Simulation summary

With r²SCAN+rVV10, we obtain for Cs2LiRuI6 (P-3m1) a density of 5.00 g/cm3, an E_compound − E_competing phases of 2 meV/atom and an atomization energy per atom of 2.91 eV atom⁻¹. Calculations on Cu8Al7VO16 (R-3m) with B3LYP yield a density of 5.01 g/cm3 and an E_compound − E_competing phases of 8 meV/atom. Calculations on Sc4SiTe3 (P2/c) with r2SCAN meta-GGA yield a density of 5.02 g/cm3, an E_compound − E_competing phases of 4 meV/atom, an atomization energy per atom of 4.68 eV atom⁻¹ and a Fermi-level density of states of 0.46 per eV per atom. Calculations on Ta18RhGe11 (C2) (non-spin-polarized) with r2SCAN meta-GGA yield a density of 13.96 g/cm3, an atomization energy per atom of 6.73 eV atom⁻¹ and a Fermi-level density of states of 0.399 per eV per atom.